Computed values

tetragonal Cu₂MgSiTe₄ [I4̄2m] / r²SCAN+rVV10 / slope of Eg versus pressure 34.9 meV/GPa / theoretical slope of Eg versus the natural logarithm of volume -1.92 eV / theoretical dE_g^dir/d ln V -3.87 eV / bulk modulus 55.0 GPa
trigonal MgInPuCl₆ [P3̄1c] / r²SCAN+U / occupation n_5s per In atom 2.0 / DOS-weighted average of E − E_VBM over occupied In 5s states -1.95 eV / occupation n_5p per In atom 0.6 / occupation n_6d per Pu atom 1.8 / occupation n_5f per Pu atom 5.2 / DOS-weighted average of E − E_VBM over occupied Pu 5f states -0.57 eV
triclinic Dy₂B₄O₉ [P1̄] / r2SCAN meta-GGA / Bader volume averaged over Dy sites 12.8 Å^3 / Bader volume averaged over B sites 1.2 Å^3 / Bader volume averaged over O sites 11.8 Å^3
Zr₂CS MAX phase / r2SCAN meta-GGA / Bader volume averaged over Zr sites 12.7 Å^3 / Bader volume averaged over C sites 15.1 Å^3 / Bader volume averaged over S sites 21.5 Å^3